With rev-vdW-DF2, we obtain for decomposition of adsorbed Mo(PF)F₂ to adsorbed MoF₂ and adsorbed PF on the Mo(110) surface (remark: this method missed its lab check) an activation barrier relative to the adsorbed reactant of 0.39 eV.

With HSE, we obtain for a N self-interstitial in wurtzite GaN (charge +2, spin 1/2, about C1 symmetry, nucleus: N with 1 N at 1.18 Å and 2 Ga at 2.05 Å, part of the defect, 1.18 Å from the atom with the most spin) a smallest-magnitude principal value of the ¹⁴N hyperfine tensor of -14.7 MHz, a ¹⁴N principal hyperfine coupling constant (middle by magnitude) of -18.1 MHz, a largest-magnitude principal component of the nitrogen-14 hyperfine interaction of 32.4 MHz and a core spin-polarisation contribution to the ¹⁴N Fermi contact term of -14.1 MHz.